Simulation summary

HSE12 run on V3S4 (P6_3/m) finished: density of states within about 0.4 eV of the Fermi level = 0.167 states/eV per atom